DFT results

[DFT (r2SCAN)] zinc indium gallium oxide (ZnInGaO4) in R3m, #160, Si replacing In, ordered structure, +1 charge state: separation between the silicon atom and each of its 3 nearest oxygen atoms = 1.85 Å, radial force constant kr between Si and each of its 3 nearest O neighbours = 1.8 eV/Å², Si–O distance (4th to 6th nearest O atoms) = 1.88 Å, radial spring constant between silicon and the 4th to 6th closest oxygen atoms = 0.6 eV/Å²